1. Au8Ga3Sn2 (100) surface (space group #12), 20.0-Å-thick slab: DFT-HSE06 density of states within about 0.2 eV of the Fermi energy 0.305 states/eV per atom
2. La6SbBi5 (space group C2/m), (010) surface, 13.9 Å film: r²SCAN+D4 density of states within about 0.2 eV of the Fermi energy 0.186 states/eV per atom
3. PdZn3 (100) surface (space group #139), 7.4-Å-thick slab: r²SCAN+SOC density of states within about 0.2 eV of the Fermi energy 0.275 states/eV per atom
4. Mn2FeGa (110) surface (space group #216), 8.0-Å-thick slab: DFT-r2SCAN density of states within about 0.2 eV of the Fermi energy 0.719 states/eV per atom, spin polarization P close to the Fermi level -5.12 %, largest local spin magnetic moment μ_spin 3.586 μ_B
5. Zr2TaRh (110) surface (space group #123), 7.0-Å-thick slab: DFT-PBEsol density of states within about 0.2 eV of the Fermi energy 1.546 states/eV per atom
6. Fe2Al, (0001) slab, around 10 Å thick, {111} surface in the parent cubic setting, substitutional Cr on the outermost Fe sites: DFT-r2SCAN density of states within about 0.2 eV of the Fermi energy 0.591 states/eV per atom, spin polarization P close to the Fermi level -16.19 %, largest local spin magnetic moment μ_spin 3.824 μ_B
7. Ba3Ag2Sn2 (001) surface (space group #12), 7.8-Å-thick slab: DFT-r2SCAN density of states within about 0.2 eV of the Fermi energy 0.738 states/eV per atom
8. CrZrCN (space group R3m), (11-20) surface, 6.3 Å film: DFT-PBEsol (remark: not the ground state) density of states within about 0.2 eV of the Fermi energy 0.593 states/eV per atom, spin polarization P close to the Fermi level -5.75 %, largest local spin magnetic moment μ_spin 1.118 μ_B